{"formula": "clean (101) face of TiO2 in the anatase structure", "case": "surface O atom (bonded to 2 Ti, and to Si of the adsorbate; 0.1 Å above the adsorbate-free surface's top heavy atom) beside reacted SiH2Cl2 (split into ClH2Si (on O and Ti) and Cl (on Ti)), adsorbed at a surface density of 0.86 × 10¹⁴ per cm²", "xc": "r²SCAN+rVV10", "remark": "other products may be lower", "shortest O–Ti bond [Å]": 2.00, "max. O-Ti bond distance [Å]": 2.11, "surface–adsorbate O–Si bond length [Å]": 1.64}